First-principles data

a-HfO₂ with an OH site density of 6.7 sites/nm², reaction [C6H5N]H* + ZrCp(NMe2)3 → [C6H5N]Zr(C5H5)(NMe2)2* + HNMe2 (ZrCp(NMe2)3 = (cyclopentadienyl)tris(dimethylamido)zirconium) at a full inhibitor layer of aniline (bound by aniline + OH* → C6H6N* + H2O; 4.2 per nm²), 1.19 nm² cell, gas at 10 Pa / transition-state theory on ωB97M-V//r²SCAN+rVV10 (remark: not checked against measurements; from a constrained structure, not a true saddle; one patch of a glass that a learned potential made; with estimated vibrations) / log10 of the forward rate constant from the adsorbed state (s⁻¹) at 250 °C -21.8